First-principles data

r2SCAN with HSE06 band edges run on CaZrGeO₅ [P1̄], O-site N, atomic position 2i: 0.31, 0.89, 0.63 (remark: further charges may be stable) finished: 300 K emission peak width (FWHM) for capture of a CBM electron by the 0 charge state = 0.76 eV
r2SCAN with HSE06 band edges run on RbLaW₂O₈ [C2/m], La-on-W antisite, 4h site at (0, 0.34, 0.5) finished: 300 K emission peak width (FWHM) for capture of a CBM electron by the -2 charge state = 0.59 eV